Relaxed structures from a DFT study of these cases:
- Mo(CO)6 adsorbed on a full inhibitor layer of octylphosphonic acid (bound by OctPO3H2 + NH2* → PC8H18O3* + NH3; 4.3 per nm²) on amorphous Si3N4 with 4.3 NH2 and 4.3 NH per nm²
- the reaction [C8H18O3P]* + Mo(CO)6 → [C8H18O3P]Mo(CO)5* + CO at a full inhibitor layer of octylphosphonic acid (bound by OctPO3H2 + NH2* → PC8H18O3* + NH3; 4.3 per nm²) on amorphous Si3N4 with 4.3 NH2 and 4.3 NH per nm²
- the reaction Mo(CO)6 → MoC6O6(NH2)* (in which the surface's Si-N bond parts, with what it took from the surface in brackets) at a full inhibitor layer of octylphosphonic acid (bound by OctPO3H2 + NH2* → PC8H18O3* + NH3; 4.3 per nm²) on amorphous Si3N4 with 4.3 NH2 and 4.3 NH per nm²
- the reaction Mo(CO)6 → Mo(CO)5* + CO at a full inhibitor layer of octylphosphonic acid (bound by OctPO3H2 + NH2* → PC8H18O3* + NH3; 4.3 per nm²) on amorphous Si3N4 with 4.3 NH2 and 4.3 NH per nm²
- Mo(CO)6 adsorbed on a full inhibitor layer of octylphosphonic acid (bound by OctPO3H2 + NH2* → PC8H18O3* + NH3; 4.3 per nm²), less one molecule per cell, on amorphous Si3N4 with 4.3 NH2 and 4.3 NH per nm²
- the reaction [C8H18O3P]* + Mo(CO)6 → [C8H18O3P]Mo(CO)5* + CO at a full inhibitor layer of octylphosphonic acid (bound by OctPO3H2 + NH2* → PC8H18O3* + NH3; 4.3 per nm²), less one molecule per cell, on amorphous Si3N4 with 4.3 NH2 and 4.3 NH per nm²
- the reaction Mo(CO)6 → MoC6O6(NH2)* (in which the surface's Si-N bond parts, with what it took from the surface in brackets) at a full inhibitor layer of octylphosphonic acid (bound by OctPO3H2 + NH2* → PC8H18O3* + NH3; 4.3 per nm²), less one molecule per cell, on amorphous Si3N4 with 4.3 NH2 and 4.3 NH per nm²
- the reaction Mo(CO)6 → Mo(CO)5* + CO at a full inhibitor layer of octylphosphonic acid (bound by OctPO3H2 + NH2* → PC8H18O3* + NH3; 4.3 per nm²), less one molecule per cell, on amorphous Si3N4 with 4.3 NH2 and 4.3 NH per nm²

They can include metastable forms and reference structures, such as a clean host or a free molecule. Learned potentials proposed many of the starting structures, and made any amorphous part.

A slab (C32H92N42O12P4Si31), relaxed in r2SCAN+rVV10 with the first 39 atoms held:
213
Lattice="10.7284 0 0 0.5929 10.8538 0 0 0 32.5" pbc="T T F"
H 2.188 4.547 6
H 5.754 2.33 6.18
H 10.494 4.261 6.169
H 3.997 7.335 6.398
H 6.981 8.052 6.418
H 3.483 2.948 6.589
H 6.258 10.457 6.727
H 5.228 4.859 6.786
Si 1.007 4.577 6.898
H 1.956 8.568 7.009
H 10.335 1.802 7.179
N 3.734 6.919 7.282
Si 5.192 1.868 7.478
N 3.711 2.662 7.536
N 8.811 6.255 7.483
H 2.967 10.382 7.474
N 5.474 0.144 7.553
H 8.732 0.884 7.606
H 11.187 8.916 7.608
N 0.959 6.191 7.706
Si 7.428 7.49 7.714
N 8.138 0.096 7.828
Si 4.791 5.75 7.882
Si 2.231 7.385 7.867
N 10.335 8.554 8.019
N 1.193 3.546 8.275
Si 10.277 6.88 8.401
N 3.258 10.443 8.433
Si 10.619 2.415 8.501
N 6.178 6.616 8.522
Si 6.697 0.455 8.707
N 6.376 2.136 8.839
Si 2.889 3.427 8.774
Si 9.291 9.658 8.783
Si 8.696 4.95 8.914
N 7.897 8.588 8.904
N 9.094 3.269 8.985
N 3.942 4.813 9.137
N 2.371 7.853 9.543
Si 2.257 0.791 9.618
N 0.537 1.143 9.556
Si 3.486 9.255 9.626
Si 7.485 3.038 9.849
N 9.801 5.964 9.795
N 7.274 4.748 9.886
N 3.085 2.253 9.989
N 4.979 8.648 10.033
Si 6.637 8.916 10.036
Si 6.417 6.201 10.215
N 7.096 10.529 10.334
N 9.63 10.533 10.311
Si 3.942 5.071 10.834
N 3.384 10.536 10.819
Si 10.492 0.315 10.888
Si 1.981 7.038 11.083
N 7.022 7.593 11.102
N 5 6.29 11.213
N 2.303 5.328 11.259
N 7.749 2.5 11.485
Si 10.028 5.756 11.467
Si 8.405 10.334 11.505
Si 3.668 2.456 11.611
Si 4.722 7.932 11.645
N 0.926 9.716 11.603
N 4.67 3.789 11.653
N 0.397 7.066 11.74
N 10.53 4.134 11.855
N 3.024 7.978 12.127
N 4.745 1.246 12.154
N 10.465 1.388 12.263
Si 9.398 2.805 12.329
Si 10.604 8.574 12.324
N 8.948 8.853 12.344
Si 4.383 10.707 12.256
Si 1.456 4.257 12.361
Si 6.432 1.743 12.528
N 2.215 2.706 12.542
N 8.74 6.049 12.545
Si 7.897 7.503 12.547
H 4.797 4.132 12.618
N 5.239 9.271 12.637
Si 2.187 9.389 12.709
N 7.366 0.368 12.866
Si 1.275 1.413 13.182
H 8.555 5.312 13.228
N 2.907 10.837 13.291
H 5.438 9.145 13.629
H 7.938 10.803 13.787
O 6.213 2.586 13.931
N 8.968 3.313 13.899
O 1.482 4.963 13.877
O 6.999 7.556 13.904
N 0.882 8.728 13.855
O 4.037 5.127 14.034
H 1.078 7.856 14.338
H 8.184 2.906 14.386
H 9.74 3.489 14.529
H 0.648 9.449 14.596
O 0.845 1.789 14.719
P 2.784 5.086 14.821
H 2.744 7.391 15.097
O 4.1 1.921 15.215
H 8.97 9.328 15.24
P 5.619 1.968 15.312
H 9.354 7.603 15.278
O 6.281 0.638 15.55
P 7.059 7.87 15.482
H 3.284 3.123 15.583
O 6.079 9.09 15.613
H 6.42 10.06 15.625
C 2.497 6.569 15.777
C 8.759 8.389 15.763
H 3.029 1.01 15.915
O 2.689 3.916 15.85
O 11.268 10.544 15.857
P 0.804 0.892 16.04
H 1.44 6.644 16.064
H 5.706 4.174 16.158
O 6.671 6.7 16.277
O 2.279 0.524 16.385
C 6.097 3.211 16.507
H 7.188 3.302 16.505
H 4.436 6.44 16.713
H 0.41 3.051 16.792
H 3.66 8.81 16.776
C 3.408 6.689 16.999
C 9.158 8.504 17.235
H 9.855 1.968 17.333
C 0.212 2.08 17.255
H 10.252 8.507 17.282
H 8.908 10.63 17.268
C 3.383 8.103 17.564
H 4.519 2.587 17.842
H 3.094 5.964 17.756
H 8.807 7.618 17.775
C 5.577 2.868 17.908
H 2.36 8.368 17.867
C 8.657 9.776 17.907
H 7.562 9.765 17.99
H 7.543 4.956 18.248
H 6.109 1.984 18.28
H 1.691 4.015 18.413
H 5.342 7.996 18.426
H 1.877 1.554 18.539
H 4.669 10.39 18.503
C 0.904 2.044 18.627
H 5.117 4.867 18.554
C 4.33 8.279 18.742
C 5.715 4.017 18.903
H 8.717 1.258 19.214
C 1.125 3.454 19.168
C 7.141 4.492 19.156
H 10.374 9.859 19.187
H 0.32 1.447 19.333
H 10.893 3.974 19.281
C 4.334 9.7 19.288
C 9.284 9.969 19.281
H 7.779 3.629 19.392
H 4.049 7.583 19.543
H 3.303 9.996 19.527
H 9.085 6.415 19.793
C 8.391 0.469 19.905
H 5.274 3.698 19.857
H 7.307 0.601 20.013
H 3.022 5.246 20.024
H 6.589 6.369 20.042
H 8.956 9.169 19.956
C 7.2 5.495 20.303
H 6.241 9.617 20.292
H 4.891 1.141 20.355
H 2.763 2.812 20.395
C 1.897 3.481 20.479
C 5.198 9.871 20.53
C 8.604 5.957 20.668
C 2.393 4.875 20.843
H 9.22 5.087 20.93
H 1.544 5.567 20.912
H 9.467 2.766 21.015
C 4.541 0.425 21.109
H 10.127 0.396 21.179
H 6.731 5.052 21.192
H 3.492 0.679 21.302
C 9.068 0.679 21.253
H 1.278 3.078 21.291
H 4.881 9.151 21.296
H 10.54 7.846 21.366
H 4.469 6.539 21.552
H 8.011 7.819 21.564
C 8.973 2.116 21.747
H 7.921 2.427 21.763
C 8.62 6.945 21.829
H 9.226 10.851 21.995
H 3.991 4.158 22.087
C 3.198 4.916 22.135
H 6.398 0.336 22.226
C 10.025 7.387 22.215
C 5.347 0.585 22.391
C 3.828 6.277 22.401
H 3.042 7.041 22.437
H 10.626 6.534 22.542
H 8.125 6.489 22.694
H 5.302 1.606 22.774
H 2.558 4.631 22.98
H 10.012 8.116 23.028
H 10.641 2.005 23.128
C 9.595 2.323 23.12
H 5.565 10.772 23.172
H 9.566 3.372 23.422
H 5.452 5.573 23.648
C 4.649 6.315 23.682
H 5.109 7.293 23.838
H 9.069 1.74 23.88
H 4.031 6.091 24.554

A slab (C38H92MoN42O18P4Si31), relaxed in r2SCAN+rVV10 with the first 39 atoms held:
226
Lattice="10.7284 0 0 0.5929 10.8538 0 0 0 37.5" pbc="T T F"
H 2.188 4.547 6
H 5.754 2.33 6.18
H 10.494 4.261 6.169
H 3.997 7.335 6.398
H 6.981 8.052 6.418
H 3.483 2.948 6.589
H 6.258 10.457 6.727
H 5.228 4.859 6.786
Si 1.007 4.577 6.898
H 1.956 8.568 7.009
H 10.335 1.802 7.178
N 3.734 6.919 7.282
Si 5.192 1.868 7.478
N 3.711 2.662 7.536
N 8.811 6.255 7.483
H 2.967 10.382 7.474
N 5.474 0.144 7.553
H 8.732 0.884 7.606
H 11.187 8.916 7.608
N 0.959 6.191 7.706
Si 7.428 7.49 7.714
N 8.138 0.096 7.828
Si 4.791 5.75 7.882
Si 2.231 7.385 7.867
N 10.335 8.554 8.019
N 1.193 3.546 8.275
Si 10.277 6.88 8.401
N 3.258 10.443 8.433
Si 10.619 2.415 8.501
N 6.178 6.616 8.522
Si 6.697 0.455 8.707
N 6.376 2.136 8.839
Si 2.889 3.427 8.774
Si 9.291 9.658 8.783
Si 8.696 4.95 8.914
N 7.897 8.588 8.904
N 9.094 3.269 8.985
N 3.942 4.813 9.137
N 2.371 7.853 9.543
Si 2.262 0.796 9.617
N 0.543 1.148 9.563
Si 3.486 9.257 9.633
Si 7.484 3.036 9.847
N 9.787 5.973 9.792
N 7.275 4.748 9.893
N 3.09 2.26 9.991
N 4.986 8.648 10.026
Si 6.643 8.923 10.04
Si 6.427 6.207 10.221
N 7.111 10.532 10.338
N 9.646 10.531 10.304
Si 3.943 5.076 10.832
N 3.397 10.548 10.815
Si 10.507 0.303 10.896
Si 1.984 7.04 11.082
N 7.023 7.606 11.121
N 5.01 6.286 11.231
N 2.316 5.326 11.287
N 7.739 2.485 11.48
Si 10.016 5.758 11.461
Si 8.434 10.326 11.502
Si 3.66 2.452 11.617
Si 4.723 7.94 11.633
N 0.939 9.712 11.62
N 4.663 3.789 11.653
N 0.4 7.05 11.72
N 10.507 4.12 11.798
N 3.038 7.992 12.093
N 4.743 1.248 12.16
N 10.457 1.385 12.27
Si 9.389 2.801 12.309
Si 1.422 4.239 12.338
N 8.988 8.852 12.345
Si 4.371 10.714 12.263
Si 10.644 8.549 12.358
Si 6.44 1.713 12.526
N 2.198 2.702 12.534
H 4.905 4.101 12.593
N 8.736 6.058 12.56
Si 7.922 7.529 12.559
N 5.235 9.278 12.636
Si 2.191 9.372 12.741
N 7.386 0.352 12.867
Si 1.258 1.418 13.198
H 8.566 5.31 13.237
N 2.9 10.846 13.295
H 5.41 9.13 13.623
N 0.949 8.645 13.847
H 7.925 10.753 13.769
O 6.228 2.552 13.941
N 8.955 3.344 13.866
O 1.319 4.893 13.863
O 7.057 7.704 13.946
H 8.152 2.965 14.345
H 1.325 7.791 14.315
H 9.722 3.508 14.505
O 3.76 4.627 14.492
H 0.721 9.362 14.605
O 0.813 1.823 14.747
H 3.794 3.635 14.735
P 2.429 5.334 14.93
O 2.555 6.803 14.989
O 4.006 2.142 15.11
H 9.192 8.835 15.166
P 5.504 1.912 15.26
O 5.937 0.474 15.37
P 7.132 7.693 15.543
H 9.58 6.243 15.603
H 6.33 9.862 15.693
O 11.295 10.449 15.664
H 2.959 1.119 15.824
P 0.785 0.798 15.979
C 8.798 8.227 15.986
O 6.133 8.886 15.953
O 6.704 6.408 16.098
H 6.016 4.005 16.236
H 10.761 7.383 16.24
O 2.291 0.524 16.285
H 1.929 3.482 16.261
C 9.723 7.047 16.336
H 8.233 2.992 16.414
C 1.894 4.559 16.444
C 6.087 2.967 16.582
H 0.843 4.83 16.596
H 8.723 8.905 16.839
C 7.477 2.672 17.138
H 9.739 1.661 17.229
H 7.595 1.589 17.267
C 10.811 1.588 17.411
H 5.338 2.844 17.367
O 2.346 8.586 17.422
H 3.785 4.685 17.484
H 0.475 2.592 17.564
C 2.731 4.916 17.673
C 3.455 8.704 17.667
H 9.764 5.457 17.806
H 2.675 5.993 17.845
C 9.5 6.52 17.762
H 8.433 6.561 17.998
Mo 5.403 9.046 18.244
C 4.369 0.163 18.257
H 7.529 4.447 18.348
H 0.642 10.521 18.393
O 4.08 1.254 18.484
C 7.727 3.38 18.469
C 0.347 0.693 18.633
C 5.684 7.048 18.634
H 0.656 7.126 18.563
H 2.277 3.072 18.66
H 8.787 3.289 18.731
H 10.145 8.344 18.729
H 1.421 0.666 18.842
C 10.326 7.266 18.807
C 7.258 9.643 18.799
C 2.246 4.14 18.895
O 5.759 5.97 19.013
H 1.192 4.393 19.082
O 8.259 10.107 19.125
H 5.825 2.985 19.413
H 9.251 1.238 19.617
C 6.888 2.824 19.613
H 7.022 1.736 19.665
C 10.312 1.146 19.868
H 4.107 4.145 19.974
H 3.299 6.511 19.975
C 4.847 9.181 20.103
H 10.649 2.145 20.176
C 3.054 4.377 20.166
C 10.09 6.815 20.248
H 10.163 5.719 20.303
H 7.925 6.919 20.291
C 2.945 5.791 20.722
H 10.823 10.008 20.659
H 2.718 3.662 20.924
H 7.079 4.518 20.925
H 1.89 6.025 20.893
H 10.906 7.202 20.869
C 8.781 7.266 20.88
H 8.74 8.361 20.869
C 10.453 0.166 21.025
C 7.228 3.431 20.965
H 8.294 3.274 21.178
O 4.519 9.296 21.204
H 0.764 0.142 21.375
H 8.487 0.509 21.799
H 5.333 3.053 21.915
H 4.757 5.679 21.88
C 3.716 5.999 22.021
H 6.491 1.749 22.087
C 6.395 2.842 22.097
C 9.516 0.487 22.18
H 3.755 7.069 22.247
H 8.608 5.691 22.338
C 8.626 6.786 22.318
H 6.476 7.059 22.42
H 9.722 1.497 22.556
H 9.511 7.084 22.893
H 10.036 9.331 22.931
C 7.372 7.342 22.977
H 7.4 8.435 23.01
H 3.219 4.188 23.098
C 3.124 5.272 23.225
H 2.048 5.481 23.273
C 10.194 10.343 23.325
C 6.785 3.366 23.472
H 6.675 4.457 23.484
H 7.85 3.166 23.642
H 11.207 10.35 23.746
H 7.253 6.982 24.002
H 8.173 10.599 23.995
H 4.896 2.941 24.448
C 9.18 10.611 24.429
H 4.859 5.506 24.505
C 3.784 5.694 24.531
H 6.099 1.665 24.625
C 5.962 2.748 24.593
H 3.643 6.763 24.708
H 8.735 0.77 24.82
H 9.098 8.586 25.193
H 3.373 5.154 25.387
H 6.241 3.149 25.569
C 9.261 9.6 25.564
H 10.245 9.624 26.038
H 8.515 9.798 26.335
O 10.096 1.909 29.984
C 10.486 2.136 31.016

A slab (C37H92MoN42O17P4Si31), relaxed in r2SCAN+rVV10 with the first 39 atoms held:
224
Lattice="10.7284 0 0 0.5929 10.8538 0 0 0 37.5" pbc="T T F"
H 2.188 4.547 6
H 5.754 2.33 6.18
H 10.494 4.261 6.169
H 3.997 7.335 6.398
H 6.981 8.052 6.418
H 3.483 2.948 6.589
H 6.258 10.457 6.727
H 5.228 4.859 6.786
Si 1.007 4.577 6.898
H 1.956 8.568 7.009
H 10.335 1.802 7.178
N 3.734 6.919 7.282
Si 5.192 1.868 7.478
N 3.711 2.662 7.536
N 8.811 6.255 7.483
H 2.967 10.382 7.474
N 5.474 0.144 7.553
H 8.732 0.884 7.606
H 11.187 8.916 7.608
N 0.959 6.191 7.706
Si 7.428 7.49 7.714
N 8.138 0.096 7.828
Si 4.791 5.75 7.882
Si 2.231 7.385 7.867
N 10.335 8.554 8.019
N 1.193 3.546 8.275
Si 10.277 6.88 8.401
N 3.258 10.443 8.433
Si 10.619 2.415 8.501
N 6.178 6.616 8.522
Si 6.697 0.455 8.707
N 6.376 2.136 8.839
Si 2.889 3.427 8.774
Si 9.291 9.658 8.783
Si 8.696 4.95 8.914
N 7.897 8.588 8.904
N 9.094 3.269 8.985
N 3.942 4.813 9.137
N 2.371 7.853 9.543
Si 2.262 0.796 9.616
N 0.543 1.148 9.563
Si 3.486 9.257 9.633
Si 7.484 3.036 9.847
N 9.787 5.973 9.792
N 7.276 4.748 9.893
N 3.09 2.26 9.99
N 4.986 8.649 10.026
Si 6.643 8.923 10.04
Si 6.427 6.207 10.221
N 7.111 10.532 10.338
N 9.646 10.531 10.304
Si 3.943 5.076 10.832
N 3.397 10.548 10.815
Si 10.507 0.304 10.895
Si 1.984 7.041 11.082
N 7.023 7.606 11.121
N 5.01 6.286 11.231
N 2.316 5.326 11.287
N 7.739 2.485 11.48
Si 10.016 5.758 11.46
Si 8.434 10.326 11.502
Si 3.66 2.452 11.617
Si 4.723 7.94 11.634
N 0.939 9.712 11.62
N 4.663 3.789 11.653
N 0.401 7.05 11.72
N 10.507 4.12 11.798
N 3.038 7.992 12.093
N 4.743 1.248 12.16
N 10.456 1.385 12.269
Si 9.389 2.801 12.309
Si 1.421 4.239 12.338
N 8.988 8.852 12.345
Si 4.371 10.714 12.263
Si 10.644 8.549 12.357
Si 6.44 1.713 12.526
N 2.198 2.702 12.534
H 4.905 4.101 12.593
N 8.736 6.059 12.56
Si 7.922 7.529 12.559
N 5.235 9.279 12.636
Si 2.191 9.373 12.74
N 7.385 0.352 12.867
Si 1.258 1.418 13.198
H 8.567 5.31 13.237
N 2.9 10.846 13.295
H 5.41 9.13 13.624
N 0.949 8.646 13.847
H 7.925 10.753 13.769
O 6.228 2.553 13.941
N 8.955 3.344 13.866
O 1.318 4.892 13.863
O 7.058 7.705 13.947
H 8.152 2.965 14.345
H 1.325 7.792 14.315
H 9.723 3.508 14.505
O 3.76 4.627 14.492
H 0.721 9.363 14.605
O 0.812 1.824 14.746
H 3.794 3.635 14.734
P 2.428 5.334 14.929
O 2.554 6.804 14.988
O 4.006 2.142 15.11
H 9.193 8.837 15.165
P 5.504 1.914 15.26
O 5.939 0.476 15.371
P 7.133 7.696 15.544
H 9.581 6.246 15.611
H 6.331 9.864 15.693
O 11.295 10.45 15.664
H 2.959 1.12 15.823
P 0.784 0.799 15.979
C 8.799 8.231 15.987
O 6.133 8.888 15.953
O 6.706 6.41 16.1
H 6.014 4.008 16.233
H 10.761 7.389 16.243
O 2.29 0.527 16.285
H 1.933 3.482 16.262
C 9.723 7.053 16.341
H 8.233 2.994 16.412
C 1.893 4.559 16.444
C 6.087 2.971 16.581
H 0.841 4.827 16.593
H 8.723 8.913 16.837
C 7.477 2.677 17.137
H 9.737 1.662 17.228
H 7.594 1.594 17.269
C 10.81 1.59 17.409
H 5.338 2.848 17.366
O 2.349 8.59 17.415
H 3.782 4.694 17.487
H 0.472 2.596 17.56
C 2.727 4.921 17.673
C 3.457 8.71 17.661
H 9.768 5.469 17.817
H 2.667 5.997 17.844
C 9.501 6.531 17.768
H 8.434 6.571 18.004
Mo 5.403 9.052 18.243
C 4.369 0.169 18.255
H 7.53 4.456 18.341
H 0.643 10.526 18.396
O 4.081 1.26 18.481
C 7.728 3.389 18.465
C 0.347 0.699 18.634
H 0.655 7.145 18.568
C 5.684 7.054 18.635
H 2.276 3.076 18.662
H 8.788 3.299 18.727
H 10.14 8.361 18.73
H 1.421 0.674 18.842
C 10.325 7.283 18.811
C 7.257 9.654 18.795
C 2.242 4.144 18.896
O 5.757 5.976 19.014
H 1.188 4.395 19.082
O 8.257 10.121 19.123
H 5.827 3 19.413
H 9.251 1.246 19.616
C 6.89 2.838 19.611
H 7.022 1.749 19.667
C 10.312 1.155 19.868
H 4.103 4.152 19.976
H 3.293 6.517 19.971
C 4.839 9.182 20.1
H 10.649 2.155 20.172
C 3.049 4.384 20.167
H 10.165 5.74 20.312
C 10.09 6.835 20.254
H 7.924 6.936 20.294
C 2.94 5.799 20.719
H 10.824 10.02 20.665
H 2.713 3.67 20.926
H 7.084 4.534 20.92
H 1.884 6.033 20.89
H 10.905 7.226 20.874
C 8.78 7.285 20.884
H 8.736 8.38 20.873
C 10.454 0.179 21.027
C 7.232 3.448 20.962
H 8.298 3.29 21.174
O 4.509 9.3 21.2
H 0.764 0.157 21.378
H 8.487 0.525 21.8
H 5.338 3.071 21.914
H 4.751 5.69 21.879
C 3.711 6.012 22.018
H 6.496 1.768 22.089
C 6.4 2.861 22.096
C 9.516 0.504 22.181
H 3.75 7.082 22.24
H 8.609 5.71 22.343
C 8.623 6.806 22.323
H 6.472 7.07 22.421
H 9.722 1.515 22.554
H 9.507 7.106 22.899
H 10.037 9.35 22.937
C 7.367 7.358 22.979
H 7.391 8.451 23.009
H 3.209 4.205 23.101
C 3.118 5.29 23.225
H 2.043 5.503 23.274
C 10.193 10.363 23.329
C 6.789 3.388 23.47
H 6.68 4.479 23.48
H 7.854 3.189 23.641
H 11.205 10.371 23.752
H 7.248 7 24.004
H 8.171 10.619 23.994
H 4.9 2.966 24.446
C 9.176 10.632 24.43
H 4.857 5.521 24.501
C 3.782 5.713 24.529
H 6.101 1.689 24.624
C 5.965 2.772 24.592
H 3.646 6.784 24.701
H 8.73 0.793 24.82
H 9.095 8.608 25.197
H 3.371 5.179 25.387
H 6.244 3.174 25.568
C 9.255 9.624 25.567
H 10.237 9.65 26.045
H 8.505 9.821 26.335
